Compound & System & Theory & Remark & Result \\
\hline
HBr adsorbed on a free monolayer of MoSe2 & coverage 0.66 per nm², intact & RPBE-D3//r2SCAN+rVV10 & not checked against measurements & adsorption energy (negative if bound) -0.22 eV \\
Al/Ru-terminated RuAl(110) with adsorbed RuCl2(CO)3 & - & rev-vdW-DF2 & this method missed its lab check & adsorption energy (negative if bound) -4.90 eV; formation energy (against Ru(s), CH4(g), H2O(g), HCl(g) and H2(g)) 1.13 eV \\
Rh(acac)3 adsorbed on Rh(111) precovered with 3.2 C2H5 per nm² & 1.57 nm² cell, acac: acetylacetonate & optB88-vdW//rev-vdW-DF2 & the same calculation in rev-vdW-DF2 missed its lab check on clean surfaces & adsorption energy (negative if bound) -1.87 eV; change in adsorption energy from the clean surface (positive if weaker) 0.65 eV \\
MoCp2Cl2 adsorbed on Mo(110) precovered with 9.1 NH per nm² & slab area 1.75 × 10⁻¹⁴ cm² per cell & RPBE//rev-vdW-DF2 & the same calculation in rev-vdW-DF2 missed its lab check on clean surfaces; the layer rearranges into a higher form than its reference, and a lower one may exist; an adsorbed state may be short-lived; the layer has a lower arrangement that the search missed & adsorption energy (negative if bound) 0.35 eV \\